Simulation summary

Mn2GeI6 (space group C2/m, monoclinic) by r2SCAN+rVV10 => magnetic moment 1.11 μB per atom